HfO2/Si(001) stack, O atom (bonded to 2 Si at 1.72 to 1.77 Å and 1 Hf at 2.49 Å; 2.3 Å from the defect's centre; 0.6 Å into the amorphous HfO2 from the interface) at an O vacancy (charge 0; 1.0 Å into the amorphous HfO2 from the interface) in a stack by r2SCAN ΔSCF on HSE06 geometries (remark: atoms' shifts narrowly missed their lab check; one small model of the interface) -> core-level O 1s binding-energy shift (relative to the same atom without the defect) -0.08 eV
hydroxylated In2O3 (bixbyite) (111), 3.4 bridging OH/nm^2, reaction O-H* + O-In(acac)2* → (O)2In(acac)* + Hacac (later ligand exchange; following O-H* + In(acac)3 → O-In(acac)2* + Hacac; the grafted In is bonded to one O and one OH of the surface), 1.78 nm² surface cell by RPBE//r2SCAN+rVV10 (remark: not checked against measurements; may be largely strain) -> reaction energy (to the separated products) 1.20 eV, reaction energy (to the adsorbed products, before desorption) 1.85 eV, desorption energy of the gaseous product -0.65 eV
Cl-terminated Si0.5Ge0.5(100)-(2×1) (one Cl per dimer atom), Si atom (in SiH3; bonded to 3 H, and to Cl of the surface) of reacted Si2H6 (split into ClH3Si (with Cl from the slab, with no bond to the surface) and SiH3 (on Ge)), surface coverage 0.82 nm⁻² by PBEsol ΔSCF on r2SCAN+rVV10 geometries (remark: its lab check passed, but had no case like this; one random arrangement of the alloy; other products may be lower) -> core-level Si 2p3/2 binding energy (from the vacuum level of the adsorbate-free surface, calibrated to one measured line) 106.75 eV, core-level Si 2p3/2 binding-energy shift (relative to the substrate's own line) 1.38 eV
a Si vacancy near the interface of SiO2 on relaxed Si0.25Ge0.75(001), 2.4 Å into the Si0.25Ge0.75 from interface 1, at a site bonded to 2 Ge + 2 Si by HSE06 hybrid DFT (remark: one site in one model; includes a wider rearrangement of the stack; this method missed its lab check; includes rebonding) -> vertical level above valence band of Si0.25Ge0.75 (charge 0 to -1) 0.89 eV, relaxation energy after the vertical transition (charge 0 to -1) 0.63 eV, vertical level above valence band of Si0.25Ge0.75 (charge -1 to 0) -0.03 eV, relaxation energy after the vertical transition (charge -1 to 0) 0.30 eV, mass-weighted displacement ΔQ between the charge states (0/-1) 19.6 amu^½ Å
amorphous In-Zn oxide (In:Zn = 1:1), In atom (neighbours O at 2.09, 2.11, 2.22, 2.25, 2.27 and 2.47 Å; nearest metal Zn at 3.12 Å; 3.2 Å from the defect) at interstitial H (charge +1; as a hydroxyl; nearest metals In at 2.6 Å, Zn at 2.6 Å, In at 2.6 Å, In at 2.7 Å and In at 3.2 Å) by r2SCAN meta-GGA (remark: such values missed their lab check, which had only other elements; a learned potential made the glass) -> quadrupole coupling C_Q of ¹¹⁵In 299 MHz, field-gradient asymmetry η 0.86
reaction Sc(Me-amd)3* → Sc(CH3NC(CH3)NCH2)(Me-amd)2* + H* on Al/Sc-terminated Al3Sc(111) precovered with 15.3 Al per nm², 2.03 nm² cell, Me-amd: N,N'-dimethylacetamidinate by harmonic transition-state theory on r2SCAN+rVV10//rev-vdW-DF2 (remark: the same calculation in rev-vdW-DF2 missed its lab check on clean surfaces' barriers; the surface itself rearranges; the layer rearranges into a higher form than its reference, and a lower one may exist; may be too fast, as any rise to the separated fragments isn't counted) -> log10 of the forward rate constant in s⁻¹ (200 °C) -4.8, log10 of the forward rate constant in s⁻¹ (300 °C) -1.8, log10 of the forward rate constant in s⁻¹ (400 °C) 0.3, log10 of the reaction probability per collision from the gas (300 °C) 0.0
4H-silicon carbide, vanadium-for-Si substitution adjacent to a Sc-for-Si substitution, 4H polytype, charge +1, spin 1/2, on the quasi-cubic site of Si and the quasi-cubic site of Si, about C1 symmetry, nucleus: Si with 4 C at 1.86 to 1.88 Å, 1.86 Å from the atom with the most spin by HSE06 hybrid DFT (remark: the isotropic part lacks core polarization) -> isotropic ²⁹Si hyperfine coupling a 29.6 MHz, axial ²⁹Si hyperfine coupling b (A∥ = a + 2b) -0.82 MHz
hexagonal lanthanum oxide (P-3m1), Ta diffusing interstitially, path: the lowest for long-range travel within one plane, charge +2 by HSE06 hybrid DFT (remark: a rival form or path lies close; the supercell may bias an open shell's anisotropy; not checked against measurements) -> slope of the migration barrier with tensile biaxial strain in the (001) plane -76 meV/%, slope of the migration barrier with tensile strain under uniaxial stress along [100] (minimum over orientations) -41 meV/%, slope of the migration barrier with tensile strain under uniaxial stress along [100] (maximum over orientations) 15 meV/%
atomic H adsorbed on Rh(211) precovered with 2.2 (MeCp) per nm², 1.78 nm² cell by optB88-vdW//rev-vdW-DF2 (remark: the same calculation in rev-vdW-DF2 missed its lab check on clean surfaces) -> formation energy (against H2(g)) -0.45 eV
the reaction Mo(CH2CHCH2)Cp(CO)2* → Mo(CH2CHCH)Cp(CO)2* + H* on Mo(110) precovered with 9.1 NH per nm², 1.75 nm² cell by r2SCAN+rVV10//rev-vdW-DF2 (remark: the same calculation in rev-vdW-DF2 missed its lab check on clean surfaces' barriers; the layer has a lower arrangement that the search missed; the layer rearranges into a higher form than its reference, and a lower one may exist; it binds differently on the clean surface) -> energy of the transition state less that on the clean surface, both relative to the gas 2.29 eV
wurtzite AlN (P63mc), Hf on Al's site next to Sc on Al's site, charge 0, spin 1/2, about C1 symmetry, nucleus: Al with 4 N at 1.86 to 1.92 Å, 3.05 Å from the atom with the most spin by HSE06 hybrid DFT (remark: the isotropic part lacks core polarization) -> isotropic ²⁷Al hyperfine coupling a -4.00 MHz, axial ²⁷Al hyperfine coupling b (A∥ = a + 2b) 4.86 MHz
I/Si(100), coverage 8.5 I nm⁻², adsorbed on the clean p(2×2) buckled-dimer reconstruction, 1.18 nm² surface cell by r2SCAN+rVV10 (remark: a rebuilt layer, which a real surface needn't reach; this method missed its lab check on level shifts) -> shift of the vacuum level from the unmodified surface (against the potential deep in the slab) 0.43 eV